DFT results

YCuP (space group P-62m)
functional: MS-PBEl
remark: doubtful: it includes the strain energy of another functional's geometry
formation energy: -0.81 eV atom⁻¹

MgTi2C (space group R3m)
functional: rev-vdW-DF2
average volume per atom: 15.3 Å^3/atom

GdCuO2 (space group P63/mmc), under an applied pressure of 3 GPa
functional: rigid-ion Morse (force field)
remark: doubtful: it relaxed to a cell whose proportions differ from the given one's by over 8%; without LO-TO splitting
ω_max(Γ): 814 cm-1

C15 NbCr2, uniaxially strained by -1.6% along [001]
functional: MS-B86bl
density of states N(E) averaged over approximately EF ± 0.2 eV: 1.052 states/eV per atom
elastic strain energy: 0.754 meV atom⁻¹
uniaxial stress (tension positive): -1.097 GPa